First-principles data

- m-hafnium oxide, pair made of magnesium replacing hafnium and magnesium replacing hafnium, charge -2: DFT-r2SCAN (remark: such values missed their lab check) initial-state O 1s core-level binding energy shift relative to the pristine crystal for an atom 3.0 Å from the defect center (higher value of 2 inequivalent site types at that distance) -0.62 eV, O 1s binding energy shift from the defect-free crystal in the initial-state approximation, for one atom 3.1 Å from the defect centre (lower value of 2 site types at this distance) -0.85 eV, initial-state O 1s core-level binding energy shift relative to the pristine crystal for an atom 3.1 Å from the defect center (higher value of 2 inequivalent site types at that distance) 2.01 eV, initial-state O 1s core-level shift ΔEB with respect to the perfect crystal for the atom at 3.2 Å from the defect centre -0.77 eV, initial-state O 1s core-level shift ΔEB with respect to the perfect crystal for the atom at 3.8 Å from the defect centre -0.77 eV, initial-state O 1s core-level shift ΔEB with respect to the perfect crystal for the atom at 3.9 Å from the defect centre -0.61 eV
- monoclinic ZrO2 (P21/c), Cl on O's site next to Ga on Zr's site, charge 0, on the O site with 3 Zr at 2.05 to 2.16 Å: DFT-r2SCAN (remark: such values missed their lab check) initial-state O 1s core-level shift ΔEB with respect to the perfect crystal for the atom at 3.4 Å from the defect centre 0.09 eV, initial-state O 1s core-level shift ΔEB with respect to the perfect crystal for the atom at 3.5 Å from the defect centre 0.02 eV, initial-state O 1s core-level shift ΔEB with respect to the perfect crystal for the atom at 3.7 Å from the defect centre -0.04 eV, initial-state O 1s core-level shift ΔEB with respect to the perfect crystal for the atom at 3.9 Å from the defect centre 0.08 eV, initial-state O 1s core-level shift ΔEB with respect to the perfect crystal for the atom at 4.0 Å from the defect centre 0.02 eV, initial-state O 1s core-level shift ΔEB with respect to the perfect crystal for the atom at 5.0 Å from the defect centre 0.20 eV